Na2SCl4IBr in I4
functional: PBEsol+D3
volume per atom: 26.1 Å3/atom

ordered Mg₀.₅Zn₀.₂₅Cd₀.₂₅S in I-4
functional: DFT-PBEsol
mean electronic dielectric constant ε_∞: 5.010
static refractive index n(0) averaged over directions: 2.238
birefringence (n_e − n_o): 0.013

La₂InCu in Fm-3m
functional: DFT-PBEsol
volume per atom: 26.9 Å3/atom

YScInN₃ in I4mm
functional: DFT-r2SCAN
remark: doubtful
electron effective mass: 0.34 mₑ